DFT results

Calculations on the reaction SiH3Cl(g) → SiH2Cl* + H* (dissociative adsorption) at two neighbouring atoms of a step's edge (bare Si and bare Si) on Si(001)-(2×1) with SB steps lacking rebonded edge atoms and H passivation away from the reaction site (4.73 nm² slab cell) with r²SCAN+rVV10 (remark: not checked against measurements) yield an adsorption energy before reaction (negative if bound) of -0.29 eV and a ΔE_rxn from the separated reactants to the product of -2.37 eV.

With RPBE//r²SCAN+rVV10, we obtain for the reaction O-H* + SiH2I2 → O-SiH2I* + HI (first ligand exchange) on hydroxylated α-cristobalite SiO2(101) with 4.9 single silanols per nm² (1.63 nm² slab cell) (remark: not checked against measurements) an adsorption energy before reaction (negative if bound) of 0.21 eV, a reaction energy from separated reactants to separated products of 0.01 eV, an energy of the separated products relative to the separated reactants, at the best site found of -0.03 eV, an energy change from separated reactants to products still adsorbed on the surface of 0.09 eV and an E_des of the gaseous product of -0.09 eV.